First-principles data

Crystal & System & Functional & Remark & Result \\
\hline
interstitial H near the Si(001)/SiO2 interface & 7.1 Å from interface 1 into the Si, q = +1: bonded to 2 Si, q = -1: bonded to 1 Si & hybrid DFT (HSE06) & one site in one model; a metastable level; its depth differs with its charge; this method missed its lab check; includes rebonding & vertical level above valence band of Si (charge -1 to 0) 0.34 eV; relaxation energy after the vertical transition (charge -1 to 0) 0.33 eV; mass-weighted displacement ΔQ between the charge states (0/-1) 5.1 amu^½ Å \\
an N vacancy near the interface of Si3N4 on Si(111) & 3.6 Å into the amorphous Si3N4 from interface 2, at a site bonded to 3 Si & hybrid DFT (HSE06) & one site in one model; one charge is only metastable; the glass itself may hold the carrier; includes a wider rearrangement of the stack; the carrier is trapped on other atoms nearby; its rebonding leaves an atom further out short of a bond; not converged with the cell's size; this method missed its lab check; includes rebonding & vertical level above valence band of Si (charge +2 to +1) 1.11 eV; relaxation energy after the vertical transition (charge +2 to +1) 1.45 eV; mass-weighted displacement ΔQ between the charge states (+2/+1) 15.3 amu^½ Å \\
interstitial H near the interface of HfO2/SiO2 on Si(001) & 6.5 Å from interface 1 into the Si, upper Si(001)–SiO2 interface, q = +1: bonded to 2 Si, q = -1: bonded to 1 Si & hybrid DFT (HSE06) & one site in one model; a metastable level; its depth differs with its charge; this method missed its lab check; includes rebonding & vertical level above valence band of Si (charge +1 to 0) 1.12 eV; relaxation energy after the vertical transition (charge +1 to 0) 0.22 eV; vertical level above valence band of Si (charge 0 to +1) 0.80 eV; relaxation energy after the vertical transition (charge 0 to +1) 0.10 eV; mass-weighted displacement ΔQ between the charge states (+1/0) 5.4 amu^½ Å \\
near-interface Si dangling bond with three Si back-bonds at Al2O3/Si(001) & top interface Al2O3/Si(001), no. 1, 0.9 Å on the Si side & hybrid DFT (HSE06) & one site in one model; this method failed its lab check & vertical level above valence band of Si (charge +1 to 0) 0.37 eV; relaxation energy after the vertical transition (charge +1 to 0) 0.32 eV; mass-weighted displacement ΔQ between the charge states (+1/0) 2.9 amu^½ Å \\